DFT results

Compound, Space group, Functional, Result, expt.
CuNi₄O₈, C2/m, r²SCAN+U, density ρ 5.36 g/cm³; E_compound − E_competing phases 82 meV per atom; D(EF) 0.26 per eV per atom, -
BiF5, I4/m, DFT-r2SCAN, density ρ 5.62 g/cm³; E_compound − E_competing phases -109 meV per atom; cohesive energy Ec 3.05 eV per atom, density = 5.55 g/cm³ (298 K)
Rb₄MoO₄(O₂), P1, r²SCAN+rVV10, mean atomic volume 22 Å^3/atom, -
RbMgP, P4/nmm, "G0W0 from r²SCAN, before the exciton", "theoretical QP gap Eg (G₀W₀, no e–h interaction) 2.82 eV", -